Q: What does r²SCAN+rVV10 give for a two-dimensional (2D) nanosheet of monoclinic MnNb$_{2}$S$_{6}$ (space group C2/m) (2-layer slab) (remark: not the ground state)?
A: The average nearest-neighbor distance is 2.372 angstrom, the thickness between the outermost atoms is 9.583 angstrom and the mean layer spacing is 5.968 angstrom.

Task: estimate the r2SCAN result for a (11-20)-oriented rhombohedral K$_{4}$HgP$_{2}$ surface (space group R-3m) (5.6 Å thick).
Answer: γ$_{surf}$ 0.3 J/m^2

Q: What does r2SCAN give for F substituting for S in NbS (space group P3m1) (1 in 18)?
A: The near-Fermi-level density of states (DOS, window half-width ≈ 0.4 eV) is 0.601 states/eV per atom.

Task: estimate the r²SCAN+rVV10 result for P at the B position in cubic Co$_{21}$Ga$_{2}$B$_{6}$ (space group Fm-3m) (on 1 of 6 sublattice sites).
Answer: near-Fermi-level density of states (DOS, window half-width ≈ 0.4 eV) 0.894 states/eV per atom, degree of spin polarisation around E$_{F}$ -56.08 %, total magnetization of the cell 25.8 μB and highest spin magnetic moment among all atomic sites 2.071 μB

Task: estimate the r²SCAN+D3(BJ) result for trigonal In$_{5}$Ga$_{3}$TeSe$_{7}$ (space group P3m1).
Answer: a 3.953 angstrom and lattice parameter c 33.59 angstrom

Q: What does LDA give for a neutral In-on-As antisite in InAs (As-rich case, periodic cell with 32 atoms) (remark: doubtful: it includes the strain energy of another functional's geometry)?
A: The defect formation energy is 2.1 eV.

Q: What does PET-OMat-S (machine-learned potential) give for Y at the Pd position in pyrite-type PdSe$_{2}$ (on 1 of 8 sublattice sites)?
A: The substitutional energy is -2.4 eV.

Q: What does AM05 give for a neutral O vacancy in SrMnAsO6 (space group P312) (27-atom cell, from the pure elements) (remark: doubtful: it includes the strain energy of another functional's geometry)?
A: The defect formation energy is 1.0 eV.